First-principles data

| Compound | Space group | Case | Theory | Remark | Result |
|---|---|---|---|---|---|
| ScHfPd6 | Fm-3m | (110) face | DFT-r2SCAN | - | surface energy σ 1.97 J/m2 |
| Ga2Sn2O7 | I4/m | - | DFT-r2SCAN | - | total magnetic moment per atom 0.00 μB/atom |
| TiSnF6 | R-3 | - | DFT-r2SCAN | - | ε_elec from r2SCAN 3.07 |
| LiPo4Te3 | Pbam | wavelength: 633, thickness: 10 | DFT-r2SCAN | - | CIELAB red–green component 0.00; CIE b* 1; C*ab 1; planar-surface αs 6 %; daylight transmittance at a film thickness of 10 nm 39 %; energy width of the hyperbolic regime 0.00 eV |
| CoMnSe2 | P-4m2 | - | DFT-r2SCAN | - | crystal density 4.91 g/cm3; energy relative to competing phases 15 meV per atom |
| Be5ZnAs2Se3 | Imm2 | - | ensemble Monte Carlo (on r²SCAN's valleys corrected by HSE06) | with couplings borrowed from higher states | Monte Carlo electron mobility along the field 28 cm²/Vs; average electron energy at 100 kV/cm 0.044 eV; mean electron velocity over the first 50 nm of travel (E = 100 kV/cm) 0.24 10⁷ cm/s; electron vd (100 kV/cm) 0.24 10⁷ cm/s |
| MnNb3Se6 | P6_322 | - | phonons alone in PBEsol, with the spins held in order, at 300 K | - | phonon contribution to the electrical resistivity at 300 K 100.02 μΩ·cm |
| CaDy3Ni6P6O2 | P4mm | - | DFT-r2SCAN | - | enthalpy of formation -1.50 eV per atom |
| As2SeS2 | C2/c | - | r²SCAN+rVV10 | - | shear elastic modulus 8 GPa; tensile modulus 22 GPa |
| InAlSb2 | I-42d | - | DFT-r2SCAN | - | high-frequency relative permittivity 12.02 |
| ZrTaC2 | R-3m | wavelength: 633, thickness: 10 | DFT-PBEsol | - | CIE b* -13; C*ab 13; planar-surface αs 47 %; daylight transmittance at a film thickness of 10 nm 52 %; energy width of the hyperbolic regime 0.00 eV; polarised reflectance contrast ΔR at 633 nm 2 points |
| Ge2Si4As | P-3m1 | - | DFT-HSE06 | - | theoretical energy band gap 0.82 eV |